Computed values

- Ag2CuF4 [Cmmm]: r2SCAN+U zz component of the Ag electric-field-gradient tensor in its principal axis system 8.40 ×10²¹ V/m², EFG asymmetry parameter η at the Ag site 0.65, zz component of the Cu electric-field-gradient tensor in its principal axis system -17.9 ×10²¹ V/m², EFG asymmetry parameter η at the Cu site 0.27, magnitude of the Cu quadrupole coupling constant 95.0 MHz, highest nuclear quadrupole resonance frequency of copper 48.0 MHz
- lithium scandium pyrophosphate [P21]: DFT-r2SCAN avg. Bader vol. (Li) 3.5 Å^3, avg. Bader vol. (Sc) 8.4 Å^3, avg. Bader vol. (P) 2.8 Å^3, avg. Bader vol. (O) 16.8 Å^3